Simulation summary

Task: estimate the DFT (PBEsol) result for the band of the torsion of OH bonded to Hf (the higher in wavenumber of 2 such; one mode per cell) at the reacting site before the step O-HfCl(OH)2* + H2O → O-Hf(OH)3* + HCl (earlier: HfCl4 binds at O-H and loses Cl as HCl, then H2O replaces the grafted group's Cl with OH, releasing HCl (twice)) on (101)-oriented alpha-cristobalite SiO2 with 4.9 Q3 Si-OH surface sites per nm² (1.6 nm² cell) (remark: not checked against measurements; less sure, as it couples to atoms that were held; rough, from few k-points).
Answer: in-plane infrared intensity Ix + Iy per cell 36 km/mol